DFT results

1. monoclinic Y2Sc3Ni2 [C2/m, no. 12]: DFT (r2SCAN) main component Vzz of the EFG tensor at Y -5.36 ×10²¹ V/m², electric field gradient asymmetry η at the yttrium nucleus 0.08, main component Vzz of the EFG tensor at Ni 4.86 ×10²¹ V/m², electric field gradient asymmetry η at the nickel nucleus 0.80, Ni NQCC (absolute value) 19.0 MHz, highest zero-field quadrupole resonance frequency of the Ni nuclei 10.5 MHz